Within r²SCAN with a full core hole, an O atom (neighbours Zn at 2.02 Å (which has 4 O), Zn at 2.03 Å (4 O), Zn at 2.11 Å (4 O), In at 2.23 Å (5 O)) in a-In-Zn-O (cation ratio In:Zn = 1:5) (sample 3, generated by quenching, no defect introduced, smeared by 1 eV, energy axis anchored to the peak position measured for ZnO) (remark: not checked against measurements; a learned potential made the glass) is found to have a peak cross-section of the O K-edge absorption (1st of 3 peaks) of 0.95 Mb, a peak cross-section of the O K-edge absorption (2nd of 3 peaks) of 0.72 Mb and a peak cross-section of the O K-edge absorption (3rd of 3 peaks) of 0.41 Mb.
Within r2SCAN, an O atom (bonded to 1 In and 2 Ga; 3.64 Å from the defect) at interstitial H (charge -1; as a hydroxyl; nearest metals Ga at 2.4 Å, In at 2.6 Å, Ga at 2.6 Å, Ga at 2.9 Å and In at 3.2 Å) in a-In-Ga-O (cation ratio In:Ga = 1:5) (remark: not checked against measurements; a learned potential made the glass; metals trap two of the electrons, and in HSE06 such forms are almost never as stable as charge +1; includes a lasting rearrangement of the glass; without the cell's charged background, about 0.2 eV higher per unit of positive charge; with the core hole its sign may differ) is found to have an initial-state O 1s binding-energy shift (relative to its element's mean in the defect-free film) of 0.22 eV and an initial-state O 1s binding-energy shift (relative to the same atom without the defect) of -0.01 eV.
rutile GeO₂ (P42/mnm) doped with Mo on 4.17% of the Ge sites (1.5×10²¹ cm⁻³) (neutral dopants on a regular lattice, r2SCAN cell of the dopant-free crystal, SOC off) was studied in HSE06 on r²SCAN geometries (remark: not checked against measurements), where its mean energy of the majority-spin Mo d level in the conduction band (above the valence band edge) equals 4.13 eV, its bottom of the majority-spin Mo d level in the conduction band (above the valence band edge) equals 4.11 eV, its top of the majority-spin Mo d level in the conduction band (above the valence band edge) equals 4.16 eV, its filling of the majority-spin Mo d level in the conduction band equals 0.0 % and its share on Mo of the majority-spin Mo d level in the conduction band equals 79 %.
Within HSE06 ΔSCF on r²SCAN geometries, a defect pair of a F substitutional on O and a N substitutional on O in rhombohedral perovskite LaAlO₃ (charge 0, atom: N with 2 Al at 1.88 to 1.91 Å and 4 La at 2.52 to 2.76 Å, part of the defect) (remark: such values missed their lab check) is found to have a core-level N 1s binding-energy shift (relative to N on O's site at charge -1) of 0.23 eV.
Within rev-vdW-DF2, the reaction Ru(C2H5)Cp(CO)* → Ru(C2H5)(Cp)* + CO* on Ru(10-15) (remark: this method missed its lab check; an adsorbate's ring lies on the surface, and has nearly left its metal) is found to have an activation barrier from the adsorbed reactant of 0.10 eV.
Within rev-vdW-DF2, the reaction HCOOH* → CHOH* + O* on Mo(110) precovered with 1.7 C6H6 per nm² (1.75 nm² cell) (remark: the barrier may be too high, as the path starts above the reactants' lowest state) is found to have a O-C distance in the transition state (breaking bond) of 1.76 Å, a magnitude of the transition state's imaginary frequency (rigid slab) of 285 cm-1, a net Bader charge on the adsorbate in the transition state of -1.09 e and a zero-point correction to the forward barrier of -0.05 eV.
Within optB86b-vdW, monolayer GaS supported by a polar CuBiP₂S₆ monolayer ((√3×√3)R30° on (1×1), polar layer strained to fit, with GaS on its Cu-bearing face and its dipole pointing toward that face) (remark: not checked against measurements) is found to have a valence band maximum relative to the vacuum above of -5.980 eV and a conduction band minimum relative to the vacuum above of -3.952 eV.
A Ga atom (bonded to 5 O; 3.49 Å from the defect) at an O vacancy with one H 2.1 Å away (charge -1; as H on metal; the missing O was bonded to 3 Ga; the metals nearest to the vacant site are Ga at 1.5 Å, Ga at 1.7 Å, Ga at 2.5 Å, Ga at 3.5 Å and Zn at 3.5 Å) in amorphous Ga-Zn oxide (Ga:Zn = 5:1) was studied in HSE06 on r²SCAN geometries (remark: such values missed their lab check; a learned potential made the glass; metals trap two of the electrons; the sign means little, as η is near 1), where its quadrupole coupling C_Q of ⁷¹Ga equals -11.6 MHz.
Within rev-vdW-DF2, the band of the O-H stretch of weakly hydrogen-bonded OH bonded to Si (the higher in wavenumber of 2 such; 3 modes per cell) at the reacting site before the step O-H* + Si(nPr)(OMe)3 → O-Si(nPr)(OMe)2* + MeOH on α-cristobalite SiO₂(101) with a single-silanol density of 4.9 nm⁻² (1.6 nm² surface cell) (remark: not checked against measurements) is found to have an infrared intensity (per cell, field normal to the surface) of 7.3 km/mol.
Within r²SCAN+rVV10, polar orthorhombic (Pca21) HfO₂ with Sc on 3.12% of the cation sites and P on 3.12% of the cation sites (stress-free, single Hf₃₀ScPO₆₄ special quasirandom structure, collective polarization reversal through the nonpolar tetragonal intermediate) (remark: not checked against measurements; the tetragonal structure is distorted) is found to have a switching barrier of 52.2 meV per formula unit, an energy of the reversed state relative to the start, with the dopants left in place of 1.6 meV per formula unit and a spontaneous polarization (half the charge switched along c) of 48.5 μC/cm².
non-centrosymmetric orthorhombic ZrO₂ (Pca2_1) with a cation-site Al fraction of 12.5%, a compensating O-site vacancy fraction of 3.12% and dopant clustering on adjacent sites (stress-free Zr₂₈Al₄O₆₂ supercell, uniform polarization switching with interchange of the polar and nonpolar layers) was studied in HSE06 on r²SCAN+rVV10 geometries (remark: not checked against measurements), where its switching barrier equals 26.0 meV per formula unit.
As_Si substitutional defect at the coincidence-site interface of tetragonal-phase MoSi₂(110) and Ti-terminated TiN(111) (solute coverage 1 atom per 0.71 nm², 4:9 coincidence cell, 0.1° rotation, TiN strained 0.9% and 0.6%) was studied in r2SCAN (remark: not checked against measurements; an idealized interface, with no sites tried inside the TiN), where its segregation energy from a substitutional site in bulk MoSi2 (negative if bound) (most stable site) equals -0.41 eV.
Within r2SCAN, MgZnO₂ in space group Pmc2₁ with 1.56% H substitution on the O sublattice, 6.6×10²⁰ cm⁻³ (ordered alloy, periodic array of neutral dopants, site beside 2 Mg and 2 Zn, at the undoped r2SCAN lattice, site symmetry m, no spin-orbit coupling) (remark: the same calculation in HSE06 missed its lab check; another form is close in energy, and other methods may prefer it) is found to have a theoretical change in the band gap (undoped host with as many electrons in jellium) of -0.014 eV, a rise of the absorption edge (undoped host with as many electrons in jellium) of 0.747 eV, an optical effective mass (undoped host with as many electrons in jellium) of 0.438 m_e and a unscreened plasma energy (undoped host with as many electrons in jellium) of 1.44 eV.
Within optB88-vdW//rev-vdW-DF2, the surface reaction ZrF₄* + SiH₃* → ZrF₃* + SiH₃F* on an Si-terminated (021) slab of ZrSi₂ (axes c < a < b) (remark: this method puts whole depositions too far uphill) is found to have a reaction energy (each species adsorbed separately) of 0.86 eV.
zinc- and titanium-codoped wurtzite GaN, with 16.7% and 16.7% of cation sites occupied, respectively ((0001)-oriented film at +2% epitaxial strain, biaxial, one Ga₃₂Zn₈Ti₈N₄₈ special quasirandom structure, uniform switching through the hexagonal layered (h-BN-type) phase) was studied in r²SCAN+rVV10 (remark: this method missed its lab check; real films switch at far lower fields), where its intrinsic coercive field from the path's steepest slope (forward) equals 24.9 MV/cm and its intrinsic coercive field from the path's steepest slope (backward) equals 24.7 MV/cm.
Within rev-vdW-DF2 with spin-orbit coupling, a GaSe-supported HfSSe layer (Se-Hf-S bottom to top) in AbbA BaC registry (anion positions in capital letters, lowest plane first, strained to remove the lattice mismatch) (remark: not checked against measurements) is found to have a theoretical band gap of 0.72 eV.
Within rev-vdW-DF2, an ordered monolayer of the phosphonic acid C11H25O4P (R-PO(OH)2 → RPO3H* + H*, R = 11-hydroxyundecyl, H* on a surface anion) on bare rutile SnO2(110) (3.11 molecules per nm², 2 per cell) (remark: sensitive to the slab's thickness; a proton has passed between the heads, so the equation gives their average form) is found to have a number of gauche bonds in the tails of 0 per cell, a mean number of bonds to the surface of 1.5 per molecule and a mean bond length from the molecule's O to the surface's Sn of 2.10 Å.
interstitial O near the interface of amorphous Al2O3 on amorphous InGa3Zn2O8 (5.4 Å into the amorphous Al2O3 from interface 1, bonded to 1 Al + 1 O at charge 0, bonded to 3 Al at charge -2) was studied in TASK (remark: one site in one model; shallow levels aren't counted), where its stable charge with the Fermi level at the VBM of amorphous InGa3Zn2O8 equals 0.00 e and its stable charge with the Fermi level at the CBM of amorphous InGa3Zn2O8 equals -2 e.
Within r²SCAN on HSE06 geometries, a defect pair of a Zr substitutional on Al and a Zr substitutional on Al in α-Al₂O₃ (R3̄c, rhombohedral) (charge -1, spin 1/2, about Ci symmetry, nucleus: Zr with 6 O at 2.07 to 2.23 Å, part of the defect and with the most spin, mean of 2 alike) (remark: hardly checked against measurements for such a metal; much of the isotropic part may be the PAW potential's error; the isotropic part is numerically unsure by about 3 MHz; the orbital term is left out, and may be large; the isotropic part lacks core polarization; in a test radical the isotropic part was over 25% off the all-electron value) is found to have an isotropic ⁹¹Zr hyperfine coupling a of 8.18 MHz.
Within HSE06 ΔSCF on r²SCAN+rVV10 geometries, an N atom (bonded to 2 C and Si, and to Ti of the surface) of intact adsorbed SiMe2(NMe2)2 on hydroxyl-covered anatase TiO₂(001) with a terminal OH density of 4.7 × 10¹⁴ cm⁻² (surface coverage 0.78 nm⁻²) (remark: its lab check passed, but had no case like this; the real surface's full reconstruction is left out; at best metastable, as a reacted form is lower) is found to have a core-level N 1s binding energy (from the vacuum level of the adsorbate-free surface, calibrated to one measured line) of 404.14 eV.
Within r2SCAN, an ordered alloy with P on 1 of 8 N sites in TiN (Fm-3m) (neutral Ti8N7P cell of symmetry Fm-3m, in tension along [100], other stresses relaxed) is found to have a volume change (at 1% tensile strain) of 0.7 %, a volume change (at 2.5% tensile strain) of 1.6 %, a volume change (at 5% tensile strain) of 3.3 %, a volume change (at 7.5% tensile strain) of 5.0 %, a volume change (at 10% tensile strain) of 6.8 % and a volume change (at 12.5% tensile strain) of 8.4 %.
Within HSE06 on r²SCAN geometries, rutile GeO2 (P42/mnm) with Ti on 4.17% of the Ge sites (1.5×10²¹ cm⁻³) (periodic array of neutral dopants, at the undoped r2SCAN lattice, no spin-orbit coupling) (remark: not checked against measurements) is found to have a dopant scattering potential for electrons (rms matrix element times cell volume, between states 0.73 Å⁻¹ apart and 1.54 eV from the band edge) of 50 eV Å³.
Within r²SCAN+rVV10//rev-vdW-DF2, CuCl* → Cu* + Cl* on θ-CuAl₂(001) terminated by Al, C₂H₅-precovered at 6.2 per nm² (supercell area of 1.46 nm²) (remark: the same calculation in rev-vdW-DF2 missed its lab check on clean surfaces' barriers; the layer has a lower arrangement that the search missed; the surface itself rearranges; any barrier to entering the layer is left out) is found to have an energy of the transition state relative to the gas-phase reactant of -2.47 eV.
Within RPBE, a single Mo atom adsorbed at an A-type, square-microfaceted step of Au(111) (remark: the same calculation in r2SCAN+rVV10 missed its lab check on metal adatoms; the adatom is metastable, as it's lower once it enters or rearranges the surface) is found to have an adsorption energy at the step's foot, from the free atom (negative if bound) of -2.887 eV.
Within HSE06, a defect pair of F at an interstitial site and H at an interstitial site in wurtzite GaN (P6₃mc, hexagonal) (M_tot = 1 μ_B at q = +1, M_tot = 0 μ_B at q = 0, metastable state at q = 0) (remark: the same atoms are lower as another defect; from an extrapolated curve; such values missed their lab check) is found to have a relaxation energy (charge +1, from the geometry of charge 0) of 1.47 eV and a Huang Rhys factor (charge +1, from the geometry of charge 0) of 38.
Within r²SCAN-D4//ωB97X-D3(BJ), the gas-phase protolysis W(OH)2F4 + H2O → W(OH)3F3 + HF (remark: the same calculation in ωB97M-V missed its lab check on transition metals' reaction enthalpies) is found to have a reaction enthalpy at 298 K of 24.7 kJ/mol.
Within optB88-vdW on rev-vdW-DF2 geometries, an ordered monolayer of the alcohol C8H18O (R-OH → RO* + H*, R = octyl, H* on a surface anion) on bare wurtzite ZnO(10-10) (remark: this kind of calculation missed its lab check; at one density or more, protons moved, so the layer isn't quite the equation's product) is found to have a packing density with the lowest energy per molecule (out of 2.98, 3.98 and 4.47) of 3.98 molecules/nm².
Within r²SCAN+rVV10//rev-vdW-DF2, Si2H6 adsorbed on Ru/Si-terminated CsCl-type RuSi(110) precovered with 6.2 CO per nm² (supercell area of 0.97 nm²) (remark: the same calculation in rev-vdW-DF2 missed its lab check on clean surfaces; an adsorbate has partly split; an adsorbed state may be short-lived; it may split as it lands) is found to have an adsorption energy (negative if bound) of -0.95 eV and a change in adsorption energy from the clean surface (positive if weaker) of 2.19 eV.
a short-circuited capacitor of (100)-oriented tetragonal ZrO₂ (space group P42/nmc) with (110)-oriented rhodium electrodes (8 cation planes thick, clamped to the polar phase's lattice, pseudocubic indices, fourfold axis in the plane along the polar phase's long axis, fcc Rh strained to fit the film, abrupt single-domain model, at the wider of its two interfaces) was studied in r²SCAN+rVV10 (remark: not checked against measurements; the film reconstructed here), where its areal density of contacts from the film's O to the electrode's Rh equals 7.5 per nm², its shortest length of contacts from the film's O to the electrode's Rh equals 1.99 Å, its mean length of contacts from the film's O to the electrode's Rh equals 2.03 Å, its areal density of contacts from the film's Zr to the electrode's Rh equals 15.0 per nm², its shortest length of contacts from the film's Zr to the electrode's Rh equals 2.87 Å and its mean length of contacts from the film's Zr to the electrode's Rh equals 3.18 Å.
H₂O(ads) → OH(ads) + H(ads) on acetylacetonate-covered Rh(111) (1.9 ligands/nm²) (1.57 nm² cell, acac: acetylacetonate) was studied in rev-vdW-DF2, where its O-H distance in the transition state (breaking bond) equals 1.62 Å, its magnitude of the transition state's imaginary frequency (rigid slab) equals 386 cm-1, its net Bader charge on the adsorbate in the transition state equals -0.30 e and its zero-point correction to the forward barrier equals -0.20 eV.
Within scalar-relativistic r²SCAN, an isolated pair of neutral Lu atoms (lowest electronic state found, spin-unrestricted) (remark: spin-contaminated, so the true ground state's may differ) is found to have a net number of unpaired spins (2.2 Å apart) of 0.00 and a net number of unpaired spins (2.6 Å apart) of 2.
Within HSE06, a Mo substitutional on Ga in beta-Ga₂O₃ (C2/m, monoclinic) (charge 0, spin 3/2, on the Ga site with 6 O at a mean 2.00 Å, about Cs symmetry, nucleus: Ga with 4 O at 1.82 to 1.86 Å, 3.4 Å from the atom with the most spin, mean of 2 alike) (remark: the isotropic part lacks core polarization) is found to have an isotropic ⁶⁹Ga hyperfine coupling a of 17.9 MHz and an axial ⁶⁹Ga hyperfine coupling b (A∥ = a + 2b) of 0.91 MHz.